{"formula": "CdSe (cadmium selenide)", "sg": "F-43m", "case": "pure shear stress on the (111) plane in the [11-2] direction", "xc": "r2SCAN", "interatomic distance of the most elongated Cd-Se neighbor pair at 38.5% applied shear strain [Å]": 2.703, "interatomic distance of the most elongated Cd-Se neighbor pair at 42% applied shear strain [Å]": 2.713, "interatomic distance of the most elongated Cd-Se neighbor pair at 45.5% applied shear strain [Å]": 2.724, "interatomic distance of the most elongated Cd-Se neighbor pair at 47.2% applied shear strain [Å]": 2.730, "interatomic distance of the most elongated Cd-Se neighbor pair at 49% applied shear strain [Å]": 2.736}